Simulation summary

compound; case; theory; remark; result
dimer-reconstructed Si(100)-(2×1) surface with each dimer atom capped by one H; "etch step (*O)2(*SiH)SiH + H2O2(g) → (*O)2SiH(OH) + *SiH(OH) (H2O2 breaking the Si-Si dimer bond; O inserted in two of its back bonds), simulation cell with a 1.18 nm² cross-section parallel to the surface"; HSE06-D3(BJ)//r2SCAN+rVV10; not checked against measurements; "ΔE_ads before reaction (negative if bound) -0.27 eV; energy of reaction, separated reactants to product -5.85 eV"
OH-terminated amorphous SiO2 (4.1 OH nm⁻²); "etch step (*O)2SiF2 + PF5(g) → (*O)SiF3 + *OPF4 (PF5 breaking the Si-O back bond; once the site has reacted with 1 HF), cleavage of the 1.59 Å bond of the Si initially coordinated by F at 1.57 and 1.58 Å and O at 1.59 and 1.61 Å, cell area 1.45 nm²"; r2SCAN+rVV10; "not checked against measurements; one patch of a glass that a learned potential made; one site of one small amorphous model; the surface is metastable, as it has a lower form"; "ΔE_ads prior to reaction (< 0 when bound) -0.56 eV; relative energy of the product (separated reactants = 0) -0.63 eV"